Simulation summary

At the PBEsol level, CoNiCu [P3m1] (remark: without LO-TO splitting) shows a top optical phonon of 281 cm-1.
At the MACE-MPA-0 (machine-learned potential) level, Zr6HfAl [P-6m2] (fixed Ti6HfAl cell) (remark: without LO-TO splitting) shows a top optical phonon of 356 cm-1.
According to rVV10, Ti2PtSSe5 [P3m1] (pressurized to 4 GPa) (remark: without LO-TO splitting) has a top optical phonon of 321 cm-1.
According to GFN1-xTB (tight binding), NiSi2 [Fm-3m] (remark: without LO-TO splitting) has a top optical phonon of 185 cm-1.
According to PET-OMat-S (machine-learned potential), La5Te [P4/mmm] (remark: without LO-TO splitting) has a top optical phonon of 119 cm-1.
According to r²SCAN, Li6OTe2 [P-3m1] (remark: without LO-TO splitting) has a top optical phonon of 522 cm-1.
According to PBEsol, Ru2Ni2GeSi [P4mm] (remark: without LO-TO splitting) has a top optical phonon of 414 cm-1.
At the SevenNet-l3i5 (machine-learned potential) level, CaAuAs [P63mc] (remark: without LO-TO splitting) shows a top optical phonon of 163 cm-1.
According to r²SCAN, Mg4SnTe5 [Immm] (remark: without LO-TO splitting) has a top optical phonon of 236 cm-1.
At the HSE06 level, SrInN [P4/nmm] (remark: without LO-TO splitting) shows a top optical phonon of 630 cm-1.
According to PBEsol, AuGaSiSe4 [I-4] (remark: without LO-TO splitting) has a top optical phonon of 405 cm-1.
At the HSE06 level, Cs2SrCaH6 [Fm-3m] (remark: without LO-TO splitting) shows a top optical phonon of 1243 cm-1.
According to CHGNet 0.3.0 (machine-learned potential), YRhIn2 [Cmcm] (+1.6% (100) biaxial strain) (remark: without LO-TO splitting) has a top optical phonon of 124 cm-1.
At the PBEsol level, Sc2CuAgSe4 [Cm] (pressurized to 1.5 GPa) (remark: without LO-TO splitting) shows a top optical phonon of 276 cm-1.
At the PET-MAD-S 1.6 (machine-learned potential) level, KPd2P2 [I4/mmm] (remark: without LO-TO splitting) shows a top optical phonon of 298 cm-1.
At the PBEsol level, 2H-AuAlO2 [P63/mmc] (remark: without LO-TO splitting) shows a top optical phonon of 773 cm-1.